Simulation summary

compound & space group & system & theory & remark & result \\
\hline
diffusion of the interstitial O along the coincidence interface of Si-terminated NiSi2(111) with Ti-terminated TiN(111) & - & domain-matched at 7:12 surface unit cells, 10.9° twist, TiN carrying strains of -2.8% and -2.8% & DFT (PBEsol) & the same calculation in r2SCAN missed its lab check; an idealized interface & segregation energy referenced to the identical defect in bulk NiSi$_2$ (negative values favor segregation) -1.90 eV \\
amorphous SiO2 with 1.4 free OH per nm² & - & etch step (*O)3Si(OH) + HCl(g) → (*O)3SiCl + H2O(g) (HCl replacing OH), at the Si that starts bonded to O at 1.62, O at 1.64, O at 1.64 and O at 1.66 Å, whose 1.62 Å bond breaks, 1.45 nm² cell & r²SCAN+rVV10 & not checked against measurements; one patch of a glass that a learned potential made; one site of one small amorphous model; the surface is metastable, as it has a lower form & binding energy of the reactant to the surface (negative if bound) -0.50 eV \\
Ge in place of one Ti atom in the top plane of the Ti(0001) surface & - & - & BEEF-vdW on rescaled rev-vdW-DF2 geometries & the same calculation in rev-vdW-DF2 missed its lab check on pure metals; magnetic, but relaxed without spin & reaction energy ΔE for host + Ge(s) → Ge-substituted host + Ti(s) -2.17 eV; segregation energy ΔE$_{seg}$ referenced to a like site 4.5 Å beneath the surface (negative values favour this site) -0.73 eV \\
formation of Al(OH)$_2$(NH$_2$)(H$_2$O) and AlF$_2$(OH)(H$_2$O) from H$_2$O and Al(OH)$_2$(NHAlF$_2$(H$_2$O))(H$_2$O) in aqueous solution & - & 1 mol dm⁻³ in pure water, undissociated forms, no explicit solvent & DLPNO-CCSD(T)/CBS//B3LYP-D4 plus ωB97M-V/SMD solvation & checked against only a few measurements & reaction free energy at 25 °C -34.5 kJ/mol \\
wurtzite AlN & P63mc & Hf on Al's site, charge -1, spin 1, about Cs symmetry, nucleus: Al with 4 N at 1.90 to 1.94 Å, 2.9 Å from the atom with the most spin, mean of 2 alike & PBEsol on HSE06 geometries & the ground state is unsure; the isotropic part lacks core polarization & isotropic ²⁷Al HFCC 16.2 MHz; ²⁷Al dipolar hyperfine coupling b (A$_∥$ = a$_{iso}$ + 2b) 4.42 MHz \\
GaN(10-10), with one F on each top Ga and one H on each top N & - & O atom (in Cl2MoO2; bonded to Mo) of reacted MoO2Cl2 (turned into Cl2FMoO2 (with F from the slab, on F and Ga)), θ = 1.01 nm⁻² & PBEsol ΔSCF on r²SCAN+rVV10 geometries & not checked against measurements; other products may be lower & ΔBE(O 1s) vs. O bonded to Mo in MoO$_2$Cl$_2$(g) -0.94 eV \\
amorphous phase of In-Ga-Zn-O with 1:2:1 cation stoichiometry & - & O atom (bonded to 1 In and 2 Ga; 3.48 Å from the defect) at an O vacancy holding two H (charge 0; as two H on metals; the missing O was bonded to 2 Ga and 1 Zn; nearest metals Zn at 1.7 Å, Ga at 1.9 Å, Ga at 2.1 Å, Ga at 3.1 Å and Zn at 3.3 Å) & LAK on r²SCAN geometries & such values missed their lab check; a learned potential made the glass & ¹⁷O C_Q 4.53 MHz \\
Rh growth on Rh(211) by thermal ALD with (1,3-cyclohexadiene)(ethylcyclopentadienyl)rhodium followed by HCOOH & - & doses: 10 Pa for 2 s then 100 Pa for 10 s, with 5 s purges, chd: 1,3-cyclohexadiene & a mean-field microkinetic model on RPBE//rev-vdW-DF2 (worse than guessing on published processes) & this model missed its lab check; every site acts as a step edge in the model; the precursor already loosens a ligand as it lands; the model has no sink for the precursor's carbon, so any that stays limits growth; near this end, growth that counts as self-limited may still rise with the dose & T$_{low}$ of the atomic layer deposition window, scanned from 50 to 400 °C 400 °C \\
an O vacancy with added H near the interface of SiO2 on the polar faces of GaN & - & 1.4 Å into the amorphous SiO2 from interface 2, the N face, (000-1), of GaN against SiO2 & r2SCAN meta-GGA & one site in one model; not checked against measurements & dissociation energy for release of a free H atom, defect charge q = 0 in both initial and final states 1.04 eV \\
zinc blende boron arsenide & - & chlorine incorporated on the arsenic sublattice ($\mathrm{Cl_{As}}$), q = +2, without phonon-carrier scattering & r²SCAN + T-matrix and Boltzmann transport & this method missed its lab check on dopants that give free carriers; rough, as an atom is too loosely held to be harmonic & defect density threshold for 10% suppression of κ$_{ph}$ at T = 300 K 4.8e+17 cm^-3; defect density threshold for 50% suppression of κ$_{ph}$ at T = 300 K 4.8e+18 cm^-3 \\
wz-ZnS with a cation-site Ca concentration of 4.17% & - & stress-free, Zn$_{46}$Ca$_2$S$_{48}$ SQS supercell, one configuration, monodomain & DFT (PBEsol) & not checked against measurements & piezoelectric tensor element e33 0.28 C/m2; piezoelectric tensor element e31 -0.18 C/m2; piezoelectric tensor element e15 -0.12 C/m2; effective e$_{31}$ of a clamped film -0.28 C/m2 \\
hydrogen loss from adsorbed C$_2$H$_2$ (C$_2$H$_2$* → CHC* + H*) on the Si/Ti-terminated C54-TiSi$_2$(131) slab with bulk axes a < b < c & - & - & optB88-vdW//rev-vdW-DF2 & the same calculation in rev-vdW-DF2 missed its lab check & E$_a$ from the adsorbed reactant 1.41 eV; transition-state energy referenced to the vapour-phase reactant -1.44 eV \\